| Crystal | Case | Theory | Remark | Electron work function [eV] |
|---|---|---|---|---|
| MoSTe | isolated sheet, untwisted bilayer, Te facing a hollow of the other layer | LDA | doubtful | 6.07 |
| tantalum disulphide | isolated sheet, 180°-twisted bilayer, S-on-S stacking | PBE | - | 5.92 |
| C | sheet | rev-vdW-DF2 | - | 4.40 |
| NbNBr | isolated sheet, parallel-stacked bilayer, Br on top of Nb | PBE+D3(BJ) | doubtful | 4.73 |
| HfSTe | sheet | LDA | doubtful | 5.00 |
| SrPbPI | isolated sheet, 180°-twisted bilayer, Pb-on-Sr stacking | LDA | doubtful | 6.10 |
| InPN2 | isolated sheet, parallel bilayer, N-on-N stacking | PBE+D3 | doubtful | 4.16 |
| cobalt(IV) oxide | isolated sheet | LDA | - | 7.93 |
| CrPI | sheet | rev-vdW-DF2 | doubtful | 4.56 |
| GeSSe | isolated sheet, 180°-twisted bilayer, S-on-Se stacking | LDA | doubtful | 5.68 |
| ZnIn2S4 | sheet, two layers, parallel, S over a deeper S | PBE+D3(BJ) | doubtful | 6.82 |
| NbOS | isolated sheet, 180°-twisted bilayer, O-on-Nb stacking | PBE | doubtful | 6.01 |
| NbNI | sheet, two layers, parallel, I over I | rev-vdW-DF2 | - | 3.80 |
| ZrSeTe | isolated sheet | PBE+D3(BJ) | - | 4.87 |
| platinum nickel selenide PtNiSe2 | isolated sheet, 180°-twisted bilayer, Se-on-Pt stacking | LDA | doubtful | 5.28 |
| vanadium(IV) sulfide | isolated sheet, 180°-twisted bilayer with S in the hollow position | PBE+D3(BJ) | - | 5.97 |
| PtClBr | isolated sheet, parallel-stacked bilayer, Br on top of Cl | PW91 | doubtful | 5.31 |
| VTeSe | isolated sheet, untwisted bilayer, Se facing a hollow of the other layer | vdW-DF | doubtful | 4.82 |
| FeBr2 | sheet, two layers, turned 180°, Br over a deeper Br | rev-vdW-DF2 | - | 5.42 |
| vanadium(IV) telluride | isolated sheet, 180°-twisted bilayer, Te-on-Te stacking | LDA | doubtful | 4.90 |
| NbS2 | sheet, two layers, turned 180°, S over a hollow | r²SCAN+rVV10 | - | 6.26 |
| CrPCl | isolated sheet, 180°-twisted bilayer, P-on-Cl stacking | rev-vdW-DF2 | doubtful | 6.38 |
| zirconium(IV) telluride | isolated sheet | rev-vdW-DF2 | - | 5.06 |
| GeSb2Se4 | isolated sheet, 180°-twisted bilayer, Se-on-Sb stacking | rev-vdW-DF2 | doubtful | 4.71 |
| HfSeTe | sheet, two layers, turned 180°, Te over Hf | LDA | doubtful | 5.17 |
| NbSSe | isolated sheet, 180°-twisted bilayer, Se-on-S stacking | rSCAN | doubtful | 6.05 |
| ScSbSe2Te | isolated sheet, parallel-stacked bilayer, Te on top of Sb | LDA | doubtful | 3.89 |
| elemental silicon | isolated sheet, parallel bilayer, Si-on-Si stacking | rev-vdW-DF2 | - | 4.19 |
| zirconium(I) chloride | isolated sheet | PBE+D2 | - | 3.88 |
| tin ditelluride | isolated sheet, 180°-twisted bilayer, Te-on-Sn stacking | r²SCAN+D3(BJ) | doubtful | 5.13 |
| Pt3Se4Te2 | isolated sheet, 180°-twisted bilayer, Se-on-Te stacking | r2SCAN | doubtful | 5.40 |
| Ge2P2Te | isolated sheet, bilayer, one layer rotated by 180°, P over deeper-lying P | r²SCAN+D3(BJ) | - | 5.15 |